rutile SnO2 [#136], arsenic atom occupying a tin lattice site, charge +1, atom: O with 1 As at 1.88 Å and 2 Sn at 2.13 to 2.15 Å, 1.9 Å from the defect; HSE06 ΔSCF on r²SCAN geometries (remark: such values missed their lab check); O 1s core-level shift relative to the perfect crystal 0.73 eV
In-Ga-Zn oxide (amorphous, 4:2:3 metal atomic ratio), O atom (neighbours Ga at 1.80 Å (which has 4 O), In at 2.04 Å (5 O), In at 2.29 Å (6 O); 2.56 Å from the defect) at an O vacancy holding one H (charge -1; as H on metal; the missing O was bonded to 3 In; nearest metals In at 1.7 Å, In at 2.1 Å, In at 2.3 Å, Ga at 3.0 Å and Zn at 3.1 Å); HSE06 ΔSCF on r²SCAN geometries (remark: not checked against measurements; a learned potential made the glass; it may ionize in a larger cell; metals trap two of the electrons, and in HSE06 such forms are almost never as stable as charge +1; without the cell's charged background, about 0.2 eV higher per unit of positive charge); E_B(O 1s) − ⟨E_B(O 1s, defect-free film)⟩ -0.25 eV
amorphous SiO2 layer on beta-Ga2O3(010), O atom (bonded to 3 Ga at 1.83 to 1.93 Å; 5.3 Å into the β-Ga2O3 from the interface) in a stack; HSE06 ΔSCF (remark: atoms' shifts narrowly missed their lab check; one small model of the interface); O 1s core-level shift (CLS) referenced to the mean binding energy within the β-phase Ga2O3 0.11 eV
amorphous In-Ga-Zn oxide (In:Ga:Zn = 1:1:4), O atom (of a hydroxyl; neighbours Zn at 2.05 Å (which has 4 O), Zn at 2.05 Å (4 O), Zn at 2.15 Å (4 O); H at 0.987 Å; 0.99 Å from the defect) at interstitial H (charge +1; as a hydroxyl; nearest metals Zn at 2.5 Å, Zn at 2.5 Å, Zn at 2.6 Å, Zn at 2.7 Å and Ga at 3.2 Å); LAK ΔSCF on r²SCAN geometries (remark: a learned potential made the glass; without the cell's charged background, about 0.2 eV higher per unit of positive charge); E_B(O 1s) − ⟨E_B(O 1s, defect-free film)⟩ 1.78 eV
amorphous InGaZnO4 of low density (4.75 g/cm³), O atom (of a hydroxyl; neighbours In at 2.13 Å (which has 5 O), In at 2.14 Å (6 O); H at 0.965 Å; 0.96 Å from the defect) at interstitial H (charge +1; as a hydroxyl; nearest metals In at 2.6 Å, In at 2.7 Å, Zn at 3.0 Å, Zn at 3.6 Å and Zn at 3.8 Å); r²SCAN ΔSCF (remark: a learned potential made the glass; without the cell's charged background, about 0.2 eV higher per unit of positive charge); E_B(O 1s) − ⟨E_B(O 1s, defect-free film)⟩ 1.99 eV
HfZrO4 [#7], vacancy–aluminum defect pair (V_O–Al_Hf), polar orthorhombic phase, Hf and Zr in alternate (001) planes, charge +1, on the O site with 2 Hf at 2.04 to 2.13 Å and 1 Zr at 2.17 Å, atom: O with 1 Al at 1.90 Å, 1 Hf at 2.10 Å and 1 Zr at 2.23 Å, 1.9 Å from the defect; r²SCAN ΔSCF (remark: such values missed their lab check); oxygen 1s core-electron binding energy minus its value at the same site in the defect-free lattice 0.41 eV; O 1s core-level binding energy shift relative to the average over O sites in the perfect crystal 0.19 eV; initial-state contribution to the O 1s core-level shift relative to the same site in the perfect crystal 0.38 eV; screening contribution to the O 1s binding-energy shift with respect to the corresponding site in the pristine crystal 0.03 eV
OH-terminated m-ZrO2(-111) (4.5 bridging OH nm⁻²), O atom (in Cl2HHfO; bonded to H and Hf, and to Zr of the surface) of the adsorbed product of the step O-HfCl3* + H2O → O-HfCl2(OH)* + HCl (earlier: HfCl4 binds at O-H and loses Cl as HCl), adsorbed at an areal density of 0.75/nm²; PBEsol ΔSCF on r²SCAN+rVV10 geometries (remark: not checked against measurements; the product may have lower forms); O 1s CLS relative to O coordinated to 2 H in an isolated H2O molecule -3.90 eV
SiO2/Si(001) stack, O atom (bonded to 2 Si at 1.58 to 1.81 Å with an angle of 139°; 0.0 Å from the defect's centre; 4.0 Å into the amorphous SiO2 from the interface) at an O dangling bond (backed by one Si) (charge -1; 4.0 Å into the amorphous SiO2 from the interface) in a stack; r²SCAN ΔSCF on HSE06 geometries (remark: atoms' shifts narrowly missed their lab check; one small model of the interface); defect-induced shift in the O 1s binding energy of the same atom -2.50 eV
(001) silicon with HfO2 over a nitrogen-containing SiO2 interlayer, O atom (bonded to 2 Si at 1.61 to 1.64 Å with an angle of 129°; 3.1 Å into the amorphous SiO2 from the Si/SiO2 interface at the channel's lower face) in a stack; r²SCAN ΔSCF on HSE06 geometries (remark: atoms' shifts narrowly missed their lab check; one small model of the interface); shift in oxygen 1s binding energy from the average for atoms inside the amorphous SiO2 layer atop the channel 0.16 eV
amorphous HfO2 between Ti3AlC(001) electrodes, O atom (bonded to 3 Hf at 2.13 to 2.25 Å and 1 Ti at 2.31 Å; 2.4 Å into the amorphous HfO2 from the electrode's outer plane) in a stack; PBEsol ΔSCF on r²SCAN geometries (remark: atoms' shifts narrowly missed their lab check; one small model of the interface; the stack's own moments are left out; the shift's zero is unsure by a few tenths of an eV); O 1s core-level shift with respect to the mean binding energy in a-HfO2 3–5.5 Å from the metal -0.03 eV; initial-state shift of the oxygen 1s binding energy from its average in the amorphous HfO2 at distances of 3 to 5.5 Å from the metal 0.44 eV; core-hole screening contribution to the O 1s shift with respect to the average line in the amorphous HfO2 between 3 and 5.5 Å from the metal -0.47 eV
In-Ga-Zn oxide (amorphous, 1:3:2 metal atomic ratio), O atom (neighbours Ga at 1.83 Å (which has 4 O), Zn at 1.95 Å (4 O), Zn at 1.95 Å (4 O)), defect-free, melt-quenched sample 5; r²SCAN ΔSCF (remark: not checked against measurements; a learned potential made the glass); E_B(O 1s) − ⟨E_B(O 1s, defect-free film)⟩ -0.35 eV
silanol-terminated SiO2 (α-cristobalite, (101) face) with 4.9 single ≡Si–OH sites per nm², O atom (bonded to C and Ta; one of 5 alike) of intact adsorbed Ta(OEt)5, adsorbed at an areal density of 0.61/nm²; r²SCAN ΔSCF on r²SCAN+rVV10 geometries (remark: not checked against measurements); core-level O 1s binding-energy shift (relative to O bonded to C and Ta in gaseous Ta(OEt)5) -0.30 eV; initial-state part of the O 1s shift (relative to O bonded to C and Ta in gaseous Ta(OEt)5) 0.40 eV; final-state (screening) part of the O 1s shift (relative to O bonded to C and Ta in gaseous Ta(OEt)5) -0.70 eV
a-In2O3, O atom (neighbours In at 2.10 Å (which has 5 O), In at 2.25 Å (6 O), In at 2.25 Å (6 O), In at 2.30 Å (6 O)), defect-free, melt-quenched sample 1; r²SCAN ΔSCF (remark: not checked against measurements; a learned potential made the glass); E_B(O 1s) − ⟨E_B(O 1s, defect-free film)⟩ -0.01 eV
a-GaZnO (Ga:Zn = 1:5), O atom (neighbours Ga at 1.91 Å (which has 4 O), Zn at 1.92 Å (4 O), Zn at 1.97 Å (3 O), Zn at 2.06 Å (3 O); 2.77 Å from the defect) at an O vacancy (charge 0; the missing O was bonded to 4 Zn; nearest metals Zn at 1.6 Å, Zn at 1.7 Å, Zn at 1.7 Å, Zn at 1.9 Å and Zn at 3.7 Å); r²SCAN ΔSCF (remark: not checked against measurements; a learned potential made the glass); E_B(O 1s) − ⟨E_B(O 1s, defect-free film)⟩ 0.34 eV
In-Ga-Zn oxide (amorphous, 2:1:2 metal atomic ratio), O atom (of a hydroxyl; neighbours Zn at 1.96 Å (which has 3 O), Ga at 1.96 Å (5 O), Zn at 2.24 Å (5 O); H at 1.004 Å; 1.0 Å from the defect) at interstitial H (charge -1; as a hydroxyl; nearest metals Ga at 2.4 Å, Zn at 2.4 Å, Zn at 2.6 Å, Zn at 2.7 Å and Zn at 2.9 Å); r²SCAN ΔSCF (remark: a learned potential made the glass; metals trap two of the electrons, and in HSE06 such forms are almost never as stable as charge +1; includes a lasting rearrangement of the glass; without the cell's charged background, about 0.2 eV higher per unit of positive charge); E_B(O 1s) − ⟨E_B(O 1s, defect-free film)⟩ 0.70 eV
a-GaZnO (Ga:Zn = 1:2), hydroxyl's O at interstitial H (charge -1; with two electrons trapped on metals); HSE06 ΔSCF on r²SCAN geometries (remark: a learned potential made the glass; without the cell's charged background, about 0.2 eV higher per unit of positive charge; some sites may ionize in a larger cell; some sites include a lasting rearrangement of the glass; most sites are probably less stable than at charge +1); site-averaged O 1s CLS (8 sites, site BE minus mean O BE in the defect-free film) 0.79 eV; O 1s BE shift vs. the defect-free film's O mean (lowest of 8 sites) -0.01 eV; highest O 1s core-level shift among 8 sites, relative to the mean O 1s binding energy of the defect-free film 1.59 eV
β-Ga2O3 [C2/m], N on O's site, charge +1, on the O site with 3 Ga at 1.84 to 1.94 Å, atom: O with 1 N at 1.56 Å and 3 Ga at 2.02 to 2.23 Å, 1.6 Å from the defect; r²SCAN ΔSCF (remark: such values missed their lab check); oxygen 1s core-electron binding energy minus its value at the same site in the defect-free lattice 2.58 eV; O 1s core-level binding energy shift relative to the average over O sites in the perfect crystal 2.70 eV; initial-state contribution to the O 1s core-level shift relative to the same site in the perfect crystal 3.11 eV; screening contribution to the O 1s binding-energy shift with respect to the corresponding site in the pristine crystal -0.53 eV
model 2 of an amorphous SiO2 film on amorphous InGaZnO4, O atom (bonded to 2 Ga at 1.93 to 1.99 Å and 2 Zn at 2.11 Å; 3.9 Å from the defect's centre; 3.9 Å into the amorphous InGaZnO4 from the interface) at N on O's site with added H (charge 0; 0.6 Å into the amorphous InGaZnO4 from the interface) in a stack; PBEsol ΔSCF on HSE06 geometries (remark: atoms' shifts narrowly missed their lab check; one small model of the interface); defect-induced shift in the O 1s binding energy of the same atom -0.02 eV; initial-state component of the O 1s CLS vs. the same atom in the defect-free cell -0.02 eV; final-state contribution to the O 1s core-level shift relative to the same atom without the defect 0.00 eV
In-Ga-Zn oxide (amorphous, 2:1:1 metal atomic ratio), O atom (neighbours Ga at 1.86 Å (which has 4 O), Ga at 1.94 Å (5 O), Ga at 2.13 Å (5 O), Zn at 2.17 Å (5 O); 3.79 Å from the defect) at an O vacancy holding one H (charge +1; as H on metal; the missing O was bonded to 1 In, 1 Ga and 2 Zn; nearest metals In at 1.9 Å, Zn at 2.0 Å, Zn at 2.1 Å, Ga at 2.2 Å and Ga at 3.6 Å); r²SCAN ΔSCF (remark: not checked against measurements; a learned potential made the glass; without the cell's charged background, about 0.2 eV higher per unit of positive charge); E_B(O 1s) − ⟨E_B(O 1s, defect-free film)⟩ 0.30 eV
HfO2/Si(001) stack, O atom (bonded to 3 Hf at 2.09 to 2.12 Å; 3.2 Å from the defect's centre; 2.4 Å into the amorphous HfO2 from the interface) at a Si dangling bond (backed by three Si) with added Cl (charge 0; 0.3 Å into the amorphous HfO2 from the interface) in a stack; PBEsol ΔSCF on HSE06 geometries (remark: atoms' shifts narrowly missed their lab check; one small model of the interface); oxygen 1s binding energy minus its average over the interior of the amorphous HfO2 lacking the defect -0.17 eV; initial-state term of the O 1s XPS chemical shift, measured from the mean peak position within the amorphous HfO2 layer of the model without the defect -0.06 eV; final-state relaxation component of the oxygen 1s photoemission shift from the average line inside the amorphous HfO2 before the defect is introduced -0.11 eV
o-phase Hf0.5Zr0.5O2(100) on an amorphous SiO2 layer, O atom (bonded to 1 Si at 1.67 Å, 1 Hf at 2.14 Å and 1 Zr at 2.19 Å; 2.1 Å from the defect's centre; 0.5 Å into the orthorhombic Hf0.5Zr0.5O2 from the interface) at an O vacancy (charge +2; 0.3 Å into the orthorhombic Hf0.5Zr0.5O2 from the interface) in a stack; HSE06 ΔSCF (remark: atoms' shifts narrowly missed their lab check; one small model of the interface; the alloy is an ordered stand-in; includes a wider rearrangement of the stack; atoms move off their sites; the defect has rebonded away from its first site); core-level O 1s binding-energy shift (relative to the mean line inside the orthorhombic Hf0.5Zr0.5O2 without the defect) 1.78 eV
amorphous In-Ga-Zn oxide (In:Ga:Zn = 1:2:1), O atom (of a hydroxyl; neighbours Zn at 1.92 Å (which has 4 O), Zn at 1.99 Å (5 O); H at 0.964 Å; 0.96 Å from the defect) at interstitial H (charge +1; as a hydroxyl; nearest metals Zn at 2.4 Å, Zn at 2.5 Å, Zn at 2.7 Å, Ga at 3.1 Å and Ga at 3.1 Å); r²SCAN ΔSCF (remark: a learned potential made the glass; without the cell's charged background, about 0.2 eV higher per unit of positive charge); E_B(O 1s) − ⟨E_B(O 1s, defect-free film)⟩ 1.32 eV
(0001) Al0.25Ga0.75N capped with Al2O3, O atom (bonded to 2 Al at 1.69 to 1.73 Å with an angle of 120°; 3.4 Å from the defect's centre; 4.9 Å into the amorphous Al2O3 from the interface at the Ga face (0001) of Al0.25Ga0.75N) at an O vacancy (charge 0; 3.9 Å into the amorphous Al2O3 from the interface at the N face (000-1) of Al0.25Ga0.75N) in a stack; PBEsol ΔSCF on HSE06 geometries (remark: atoms' shifts narrowly missed their lab check; one small model of the interface; the glass has partly ordered); defect-induced shift in the O 1s binding energy of the same atom -0.03 eV; initial-state component of the O 1s CLS vs. the same atom in the defect-free cell 0.03 eV; final-state contribution to the O 1s core-level shift relative to the same atom without the defect -0.06 eV
α-Al2O3 [#167], bismuth atom occupying an aluminum lattice site, charge 0, atom: O with 3 Al at 1.80 to 1.93 Å, 1 Bi at 2.15 Å and 1 O at 2.30 Å, 2.1 Å from the defect; HSE06 ΔSCF on r²SCAN geometries (remark: such values missed their lab check); O 1s core-level shift relative to the perfect crystal -0.58 eV